| Formula | Case | Theory | Remark | Result |
|---|---|---|---|---|
| zinc-blende InP | substitutional Ir impurity at the In site (Ir_In), spin state with total moment 2 μB for defect charge 0 and 3 μB for defect charge -1 | DD-r2SCAN | the spin is unsure | (0/1-) CTL above the VBM 1.05 eV; (0/1-) CTL below the CBM 0.43 eV |
| amorphous indium gallium oxide (1:5 In:Ga) with one O replaced by Cl | at an O site with original Ga–O bond lengths of 1.83, 1.95 and 1.95 Å, E_F at the CBM, referenced to ½Cl₂ and ½O₂ | DFT-r2SCAN | a learned potential made the glass; not checked against measurements; one site in one model; in a larger cell the conduction band may take its electrons | defect formation energy, q = -1 3.38 eV |
| a-In-Ga-O (cation ratio In:Ga = 3:1) | In atom (bonded to 6 O at 2.12 to 2.61 Å), defect-free quenched configuration #3 | LAK on r2SCAN geometries | such values missed their lab check, which had only other elements; a learned potential made the glass | quadrupole coupling constant C_Q of ¹¹⁵In 122 MHz |
| F⁻ binding to [Cr(H₂O)₆]³⁺ in water to give [CrF(H₂O)₅]²⁺ and H₂O | - | PBE0-D3(BJ)/SMD//B3LYP-D4 with 12 explicit outer waters | the same calculation in ωB97M-V/SMD missed its lab check; the method's mean absolute error on like measurements is 2.2 log units | log10 of the complex formation constant at 25 °C 4.2 |
| gas-phase reaction HfI4 + HF → HfFI3 + HI | - | CCSD(T)//PBE0-D3(BJ) | not checked against measurements; the barrier from the reactants' complex may be much higher | Δ‡H (one step, 298 K, from separated reactants) 14.7 kJ/mol |
| gaseous NiF | name: nickel monofluoride | ωB97M-V//ωB97X-D3(BJ) | not checked against measurements; a ground state's spin is unsure; an electronic state is unsure; not a one-electron transition, so may not be a spectrum's first strong band | vertical detachment energy (VDE) of the anion 1.50 eV |
| gallium–xenon neutral-atom pair in isolation | vs. E_cm, classical scattering on the repulsive part of V(r), lowest state found | scalar-relativistic Hartree-Fock | not checked against measurements | momentum-transport cross section for collisions at 100 eV 4.96 Å²; momentum-transport cross section for collisions at 300 eV 3.02 Å²; momentum-transport cross section for collisions at 1000 eV 1.68 Å²; momentum-transport cross section for collisions at 3000 eV 0.875 Å² |
| Sr-doped tetragonal (P42/nmc) ZrO₂ with Sr on 3.12% of cation sites and compensating vacancies on 1.56% of O sites | polar-phase (001) in-plane lattice, ε_∥ = -3%, this phase in its lowest-energy epitaxial orientation, single quasirandom Zr₃₁SrO₆₃ supercell | HSE06 on r2SCAN+rVV10 geometries | the same calculation in r2SCAN+rVV10 missed its lab check | energy above the polar Pca2_1 film -6.7 meV per formula unit |